Simulation summary

CaMgF4 in P4/mmm; PBE (remark: doubtful: it includes the strain energy of another functional's geometry); energy of mixing from CaF2 and MgF2 in the Fm-3m structure: 42.51 meV/atom